compound & space group & case & method & remark & result \\
\hline
Lu$_{3}$Cu$_{3}$SeS$_{5}$ & P31m, no. 157 & - & DFT-PBEsol & - & electron band mass 0.64 m0 \\
K$_{4}$Au$_{4}$SnSi & C2, no. 5 & - & AM05 & doubtful: it includes the strain energy of another functional's geometry & ΔH$_{f}$ -0.19 eV/atom \\
ZnBr$_{3}$ & C2, no. 5 & - & vdW-DF2 & doubtful: it relaxed to a cell whose proportions differ from the given one's by over 8%; without LO-TO splitting & highest optical phonon frequency at Γ 194 1/cm \\
VFe$_{2}$Ni$_{5}$ & I4/mmm, no. 139 & - & DFT-PBEsol & doubtful & atomic volume 10.8 A^3/atom \\
Xe & Fm$\bar{3}$m, no. 225 & at 2 gigapascals & HSE06+D3 & - & atomic volume 49.0 A^3/atom \\
ZrSe$_{2}$ & R$\bar{3}$m, no. 166 & - & rev-vdW-DF2 & - & atomic volume 26.0 A^3/atom \\
AuCu$_{2}$GeTe$_{4}$ & P1, no. 1 & - & SevenNet-0 (machine-learned potential) & - & shear modulus (VRH average) 6.73 GPa; Hill Young's modulus E$_{H}$ 19.33 GPa; frequency of the highest optical mode at Γ in the computed cell 184.2 1/cm; ΔE relative to the I$\bar{4}$2m configuration 6.345 meV atom⁻¹; Voigt-Reuss-Hill Poisson ratio ν$_{VRH}$ 0.437; longitudinal sound speed in the polycrystalline material 2.994 km s⁻¹ \\
K$_{3}$SiH$_{7}$ & P4/mbm, no. 127 & - & PET-MAD-S 1.6 (machine-learned potential) & - & ΔH$_{f}$ -0.23 eV/atom \\